Simulation summary

| crystal | space group | case | method | remark | ΔE_sub [eV] |
|---|---|---|---|---|---|
| Ti5Ge3 | P63/mcm, No. 193 | Ta_Ge center, site fraction 1/12 | SOGGA | doubtful: it includes the strain energy of another functional's geometry | 3.43 |
| Pd2In3 | P-3m1, No. 164 | Sb_In center (11-fold site), site fraction 1/18 | HSE06 | doubtful: it includes the strain energy of another functional's geometry | 0.37 |
| NaSe2 | I-42d, No. 122 | Bi_Se center (4-fold site), site fraction 1/32 | PBEsol | - | 0.77 |
| Y5Ge3O | P63/mcm, No. 193 | Lu_Y center (8-fold site), site fraction 1/20 | r2SCAN | - | 0.04 |
| A15 Nb3Si | Pm-3n | Au substituting for Si, 1 in 8 | r²SCAN+SOC | - | 0.93 |
| Sc4In3N7 | Imm2 | O substituting for N (site 3 of 7), 1 in 14 | r²SCAN+D3(BJ) | - | -2.30 |
| Ba10Bi4O3 | I4/mmm, No. 139 | Pb_Bi center (9-fold site), site fraction 1/8 | vdW-DF3-opt2 | doubtful: it includes the strain energy of another functional's geometry | 0.79 |
| In4BSb5 | Cm, No. 8 | Cd_In center (site 1 of 2), site fraction 1/12 | PET-MAD-S 1.6 (machine-learned potential) | - | 0.36 |
| MgCd2HgTe4 | I-42m, No. 121 | Ga_Hg center, site fraction 1/4 | LDA | doubtful: it includes the strain energy of another functional's geometry | 0.35 |
| Ba2RuFeO6 | Fm-3m, No. 225 | Os_Fe center, site fraction 1/4 | r2SCAN | not the ground state; doubtful: it includes the strain energy of another functional's geometry | 1.72 |
| Zn2WO4 | C2/c, No. 15 | In_Zn center, site fraction 1/8 | SCAN | doubtful: it includes the strain energy of another functional's geometry | 0.56 |
| SrAgSi | P63/mmc, No. 194 | K_Sr center, site fraction 1/8 | PBEsol | - | 1.92 |
| Ba2CuO4 | I4/mmm, No. 139 | Au_Cu center, site fraction 1/5 | r2SCAN | - | 0.44 |
| AuI | Fddd, No. 70 | Cl_I center, site fraction 1/16 | r2SCAN | doubtful: it includes the strain energy of another functional's geometry | -0.26 |
| HfRuCo2B | P2/m, No. 10 | Ag_Ru center, site fraction 1/6 | MACE-MPA-0 (machine-learned potential) | - | 1.87 |
| AgInSe2 | R-3m, No. 166 | Co_In center, site fraction 1/7 | r²SCAN+rVV10 | - | 1.31 |
| MgHfZrZn | P4mm, No. 99 | W_Hf center, site fraction 1/8 | r2SCAN | - | 1.23 |
| NaLaOsH6 | F-43m, No. 216 | Ba_Na center, site fraction 1/8 | r2SCAN | - | 0.98 |
| ZrSn3Se8 | P2/m | As substituting for Se (site 1 of 3), 1 in 16 | r²SCAN+rVV10 | doubtful: it includes the strain energy of another functional's geometry | 2.34 |
| In4N3As | Pmm2, No. 25 | Ge_In center (next to 2 N), site fraction 1/16 | PBEsol | - | 0.21 |
| TiV3C2P2 | P3m1, No. 156 | S_P center (next to 3 Ti and 3 V), site fraction 1/8 | HSE06 | - | -0.26 |
| RbCl2F | Cm, No. 8 | O_F center, site fraction 1/9 | vdW-DF-C09 | doubtful: it includes the strain energy of another functional's geometry | 2.65 |
| MgB4 | Pnma, No. 62 | Ta_Mg center, site fraction 1/8 | PET-OMat-S (machine-learned potential) | doubtful: the cell isn't fully relaxed | 1.06 |
| NbCoSi | P4/nmm, No. 129 | Ga_Si center, site fraction 1/8 | MACE-MPA-0 (machine-learned potential) | - | 1.32 |